First-principles data

Task: estimate the LAK on r²SCAN geometries result for an O atom (bonded to 1 In, 1 Ga and 1 Zn; 3.18 Å from the defect) at an O vacancy (charge 0; the missing O was bonded to 3 In and 1 Ga; nearest metals In at 1.5 Å, In at 2.1 Å, In at 2.4 Å, Ga at 2.8 Å and In at 3.7 Å) in melt-quenched amorphous InGaZnO4 (quench rate 270 K/ps) (remark: such values missed their lab check; a learned potential made the glass).
Answer: NQCC C_Q for ¹⁷O 4.11 MHz